Computed values

With transition-state theory on r²SCAN+rVV10, we obtain for HfCl4 adsorbed on a full inhibitor layer of phenol (bound by phenol + OH* → C6H5O* + H2O; 4.1 per nm²), less one molecule per cell, on a-SiO₂ with an OH site density of 4.1 sites/nm² (1.45 nm² supercell, gas pressure 10 Pa) (remark: not checked against measurements; one patch of a glass that a learned potential made; the slab has a lower form; with estimated vibrations) a log10 of the equilibrium fractional coverage by the intact molecule at 250 °C, ignoring reactions of -7.4.
Calculations on bis(ethylcyclopentadienyl)ruthenium adsorbed on a full inhibitor layer of aniline (bound by aniline → C6H6N* + ½ H2; 3.9 per nm²), less one molecule per cell, on bare Cu(100) surface (1.01 nm² supercell, gas pressure 10 Pa) with transition-state theory on optB88-vdW//r²SCAN+rVV10 (remark: not checked against measurements; crowded by its periodic images; with estimated vibrations) yield a log10 of the equilibrium fractional coverage by the intact molecule at 250 °C, ignoring reactions of -4.0.